First-principles data

ordered HgTe0.5S0.5 (R3m)
functional: r2SCAN+rVV10
volume-normalised absorption cross-section of a small spherical particle in water over 400–700 nm: 12 μm²/μm³
volume-normalised absorption cross-section of a small spherical particle in water over 700–1350 nm: 2.5 μm²/μm³

Ti2TaMo (Immm)
functional: r2SCAN
volume-normalised absorption cross-section of a small spherical particle in water over 400–700 nm: 13 μm²/μm³
volume-normalised absorption cross-section of a small spherical particle in water over 700–1350 nm: 4.2 μm²/μm³

ScSn (Pnma)
functional: r2SCAN
volume-normalised absorption cross-section of a small spherical particle in water over 400–700 nm: 13 μm²/μm³
volume-normalised absorption cross-section of a small spherical particle in water over 700–1350 nm: 6.9 μm²/μm³

Mg2Pt2Ga3 (C2/m)
functional: r2SCAN
volume-normalised absorption cross-section of a small spherical particle in water over 400–700 nm: 17 μm²/μm³
volume-normalised absorption cross-section of a small spherical particle in water over 700–1350 nm: 5.4 μm²/μm³

SrRhZn (P4/nmm)
functional: r2SCAN
volume-normalised absorption cross-section of a small spherical particle in water over 400–700 nm: 21 μm²/μm³
volume-normalised absorption cross-section of a small spherical particle in water over 700–1350 nm: 9.5 μm²/μm³

LaTaN2 (Pnma)
functional: r2SCAN
volume-normalised absorption cross-section of a small spherical particle in water over 400–700 nm: 21 μm²/μm³
volume-normalised absorption cross-section of a small spherical particle in water over 700–1350 nm: 7.2 μm²/μm³

Sc4SnTe4 (C2/m)
functional: r2SCAN+rVV10
volume-normalised absorption cross-section of a small spherical particle in water over 400–700 nm: 14 μm²/μm³
volume-normalised absorption cross-section of a small spherical particle in water over 700–1350 nm: 4.1 μm²/μm³

Y6PSe2S3 (C2/m)
functional: r2SCAN
volume-normalised absorption cross-section of a small spherical particle in water over 400–700 nm: 43 μm²/μm³
volume-normalised absorption cross-section of a small spherical particle in water over 700–1350 nm: 6.8 μm²/μm³

PdPt2Ga6 (P-3m1)
functional: r2SCAN
volume-normalised absorption cross-section of a small spherical particle in water over 400–700 nm: 28 μm²/μm³
volume-normalised absorption cross-section of a small spherical particle in water over 700–1350 nm: 1.7 μm²/μm³

CaAsO3 (Cmcm)
functional: r2SCAN
volume-normalised absorption cross-section of a small spherical particle in water over 400–700 nm: 35 μm²/μm³
volume-normalised absorption cross-section of a small spherical particle in water over 700–1350 nm: 0.34 μm²/μm³

Zr7Te (Fm-3m)
functional: r2SCAN
volume-normalised absorption cross-section of a small spherical particle in water over 400–700 nm: 13 μm²/μm³
volume-normalised absorption cross-section of a small spherical particle in water over 700–1350 nm: 5.2 μm²/μm³

Ba3CuGa4 (Pmmn)
functional: r2SCAN
volume-normalised absorption cross-section of a small spherical particle in water over 400–700 nm: 18 μm²/μm³
volume-normalised absorption cross-section of a small spherical particle in water over 700–1350 nm: 5.5 μm²/μm³